DFT results

As substituting for Te in Zr2N2Te (P63/mmc) (1 in 6) was studied in HSE06 (remark: doubtful: it includes the strain energy of another functional's geometry), where its substitution energy equals 0.7 eV. A thin film exposing the (10-10) face of MnNi₅ (approximately 7 Å in thickness, {11-20}-oriented in the parent hexagonal frame, platinum in place of the outermost nickel) was studied in r2SCAN, where its net moment equals 1.1 μB per atom. Within r2SCAN, a neutral arsenic-on-tin antisite in hexagonal Y₁₀Sn₃As₃ (P-62m, no. 189) (supercell of 32 atoms) is found to have a mean outward shift of the defect site's first shell of neighbours of -0.043 Å and a largest shift of a host atom of 0.087 Å. a (11-20)-oriented rhombohedral CdGaAsS surface (R3m, no. 160) (4.0 Å thick) was studied in r2SCAN, where its electron affinity equals 3.3 eV. orthorhombic Ta₃NbW₂Ru₂ (Pmm2, no. 25) was studied in HLE17, where its density of states within about 0.4 eV of the Fermi level equals 0.595 states/eV per atom. The (11-20) surface of Ba2AuN (R-3m) (18.0 Å film) was studied in r2SCAN, where its calculated band gap equals 0.7 eV. Within EV93, tetragonal Fe₃Co (P4/nmm, no. 129) is found to have a calculated band gap of 0.0 eV. Within HSE06, a (1 0 0)-oriented monoclinic Ag₅Cu₃ surface (C2/m, no. 12) (9.0 Å thick) is found to have a calculated band gap of 0.0 eV. a (10-10)-oriented rhombohedral Ti₃W₃Al₂ surface (R32, no. 155) (6.1 Å thick) was studied in PBEsol, where its surface energy equals 2.5 J/m². tetragonal La₄AgAl (P4/mmm, no. 123) was studied in MACE-MPA-0 (machine-learned potential) (remark: without LO-TO splitting), where its top optical phonon equals 196 cm⁻¹. rhombohedral Hf₄TeSe₃H₄I₄ (R3m, no. 160) was studied in SCAN+rVV10 (remark: doubtful: it includes the strain energy of another functional's geometry), where its energy of mixing from HfTeHI and HfSeHI in the R3m structure equals 3.146 meV/atom. A neutral S-on-Pb antisite (site 4 of 4) in Pb7SnS8 (P4/mmm) (32-atom cell, from the pure elements) was studied in MACE-MPA-0 (machine-learned potential) (remark: doubtful: the cell's symmetry or starting geometry may have kept it from a lower structure), where its defect formation energy equals 3.6 eV. The (100) surface of MnNi2Zn (I4/mmm) (7.5 Å film) was studied in HSE06 (remark: doubtful: it includes the strain energy of another functional's geometry), where its surface energy equals 1.6 J/m². Within HSE06, the (100) surface of KAgF5 (C2/m) (4.2 Å film) is found to have a density of states within about 0.2 eV of the Fermi level of 0.060 states/eV per atom. Ga substituting for In (site 2 of 4) in Ni6CuIn5 (P-6m2) (1 in 15) was studied in LDA, where its density of states within about 0.4 eV of the Fermi level equals 0.565 states/eV per atom. Within optB88-vdW, orthorhombic Co₂HfSiGe (Cmcm, no. 63) (remark: doubtful: it includes the strain energy of another functional's geometry) is found to have an energy of mixing from Co2HfSi2 and Co2HfGe2 in the I4/mmm structure of 1.480 meV/atom.